Simulation summary

molecular O2 at an interstitial site in a-InGaZnO4 generated with a cooling rate of 3 K/ps, at a site beside a void where it rests at charge 0 as a triplet O2 molecule, with O bonded to Zn at 2.25 Å, and O bonded to In at 2.52 Å, Fermi level at the conduction band minimum, against O2 gas; r2SCAN (remark: a learned potential made the glass; not checked against measurements, and a related check on crystals missed; without dispersion; one site in one model); defect formation energy, q = 0: 0.85 eV; defect formation energy, q = -1: 0.15 eV; defect formation energy, q = -2: -0.10 eV
CHCHCHCHCH adsorbed on Ru(10-11); optB88-vdW//rev-vdW-DF2 (remark: the same calculation in rev-vdW-DF2 missed its lab check); formation energy w.r.t. CH4(g) + H2(g): 3.48 eV
adsorbed CN on Mo(110); rev-vdW-DF2 (remark: this method missed its lab check); E_form (ref. CH4(g), NH3(g), H2(g)): 0.44 eV
CHC(ads) on N-precovered Rh(111) with an N areal density of 4.0 × 10^14 cm⁻², in-plane cell area 1.01 nm²; optB88-vdW//rev-vdW-DF2 (remark: the same calculation in rev-vdW-DF2 missed its lab check on clean surfaces); formation energy w.r.t. CH4(g) + H2(g): 2.94 eV; change in E_ads with respect to the pristine surface (positive = less strongly bound): 0.37 eV